DFT results

Task: estimate the derived from HSE06, and from the study of self-trapping (r²SCAN, with the carrier's self-interaction removed), with any spin-orbit correction result for BaNb3O7N (Cm).
Answer: calculated Eg (incl. any SOC shift) − STH level depth 1.31 eV

Q: What does derived from HSE06, and from the study of self-trapping (r²SCAN+rVV10, with the carrier's self-interaction removed), with any spin-orbit correction give for Tl3(CO3)F (P21)?
A: The calculated Eg (incl. any SOC shift) − STH level depth is 2.12 eV.

Q: What does derived from HSE06, and from the study of self-trapping (r²SCAN+rVV10, with the carrier's self-interaction removed), with any spin-orbit correction give for C12F12 (P63/m)?
A: The calculated Eg (incl. any SOC shift) − STH level depth is 2.47 eV.

Task: estimate the derived from HSE06, and from the study of self-trapping (r²SCAN, with the carrier's self-interaction removed), with any spin-orbit correction result for zinc-blende MgS.
Answer: calculated Eg (incl. any SOC shift) − STH level depth 3.59 eV

Task: estimate the derived from HSE06, and from the study of self-trapping (r²SCAN+rVV10, with the carrier's self-interaction removed), with any spin-orbit correction result for otavite (CdCO3) (R-3c).
Answer: calculated Eg (incl. any SOC shift) − STH level depth 3.59 eV

Q: What does derived from HSE06, and from the study of self-trapping (r²SCAN, with the carrier's self-interaction removed), with any spin-orbit correction give for ordered Mg0.75Zn0.25O (Pm-3m)?
A: The calculated Eg (incl. any SOC shift) − STH level depth is 3.12 eV.

Task: estimate the derived from HSE06, and from the study of self-trapping (r²SCAN+rVV10, with the carrier's self-interaction removed), with any spin-orbit correction result for SrHf(BO3)2 (R-3).
Answer: calculated Eg (incl. any SOC shift) − STH level depth 4.84 eV

Q: What does derived from HSE06, and from the study of self-trapping (r²SCAN, with the carrier's self-interaction removed), with any spin-orbit correction give for double perovskite Sr2CaTeO6?
A: The calculated Eg (incl. any SOC shift) − STH level depth is 3.41 eV.

Task: estimate the derived from HSE06, and from the study of self-trapping (r²SCAN, with the carrier's self-interaction removed), with any spin-orbit correction result for BaSnS3 (Pnma).
Answer: calculated Eg (incl. any SOC shift) − STH level depth 1.31 eV

Task: estimate the derived from HSE06, and from the study of self-trapping (r²SCAN, with the carrier's self-interaction removed), with any spin-orbit correction result for Rb2CN2 (C2/m).
Answer: calculated Eg (incl. any SOC shift) − STH level depth 3.02 eV

Q: What does derived from HSE06, and from the study of self-trapping (r²SCAN+rVV10, with the carrier's self-interaction removed), with any spin-orbit correction give for BaSr2I6 (C2/c)?
A: The calculated Eg (incl. any SOC shift) − STH level depth is 2.74 eV.

Q: What does derived from HSE06, and from the study of self-trapping (r²SCAN, with the carrier's self-interaction removed), with any spin-orbit correction give for Li2GeO3 (Cmc21)?
A: The calculated Eg (incl. any SOC shift) − STH level depth is 3.34 eV.

Q: What does derived from HSE06, and from the study of self-trapping (r²SCAN, with the carrier's self-interaction removed), with any spin-orbit correction give for Li3CuMg8In4S16 (Cm)?
A: The calculated Eg (incl. any SOC shift) − STH level depth is 2.36 eV.

Q: What does derived from HSE06, and from the study of self-trapping (r²SCAN, with the carrier's self-interaction removed), with any spin-orbit correction give for Na2ZnGeO4 (Pc)?
A: The calculated Eg (incl. any SOC shift) − STH level depth is 3.10 eV.

Q: What does derived from HSE06, and from the study of self-trapping (r²SCAN, with the carrier's self-interaction removed), with any spin-orbit correction give for YAG (Y3Al5O12) (Ia-3d)?
A: The calculated Eg (incl. any SOC shift) − STH level depth is 4.21 eV.

Task: estimate the derived from HSE06, and from the study of self-trapping (r²SCAN, with the carrier's self-interaction removed), with any spin-orbit correction result for ordered Mg0.5Zn0.5O (P3m1).
Answer: calculated Eg (incl. any SOC shift) − STH level depth 2.84 eV

Q: What does derived from HSE06, and from the study of self-trapping (r²SCAN, with the carrier's self-interaction removed), with any spin-orbit correction give for Zr3SnO7 (P21)?
A: The calculated Eg (incl. any SOC shift) − STH level depth is 2.01 eV.

Task: estimate the derived from HSE06, and from the study of self-trapping (r²SCAN+rVV10, with the carrier's self-interaction removed), with any spin-orbit correction result for Sr2SiS4 (P21/m).
Answer: calculated Eg (incl. any SOC shift) − STH level depth 2.12 eV

Q: What does derived from HSE06, and from the study of self-trapping (r²SCAN, with the carrier's self-interaction removed), with any spin-orbit correction give for Rb2GeS3 (C2/m)?
A: The calculated Eg (incl. any SOC shift) − STH level depth is 2.09 eV.

Q: What does derived from HSE06, and from the study of self-trapping (r²SCAN, with the carrier's self-interaction removed), with any spin-orbit correction give for hexagonal YInO3 (P63cm)?
A: The calculated Eg (incl. any SOC shift) − STH level depth is 2.32 eV.

Task: estimate the derived from HSE06, and from the study of self-trapping (r²SCAN+rVV10, with the carrier's self-interaction removed), with any spin-orbit correction result for KLaSi(CN2)4 (P21212).
Answer: calculated Eg (incl. any SOC shift) − STH level depth 4.02 eV

Q: What does derived from HSE06, and from the study of self-trapping (r²SCAN, with the carrier's self-interaction removed), with any spin-orbit correction give for K2Mg2O3 (P21/c)?
A: The calculated Eg (incl. any SOC shift) − STH level depth is 2.96 eV.

Task: estimate the derived from HSE06, and from the study of self-trapping (r²SCAN+rVV10, with the carrier's self-interaction removed), with any spin-orbit correction result for GeSiS4 (I-4).
Answer: calculated Eg (incl. any SOC shift) − STH level depth 2.99 eV

Task: estimate the derived from HSE06, and from the study of self-trapping (r²SCAN, with the carrier's self-interaction removed), with any spin-orbit correction result for Pb2SiO6 (C2/c).
Answer: calculated Eg (incl. any SOC shift) − STH level depth 0.16 eV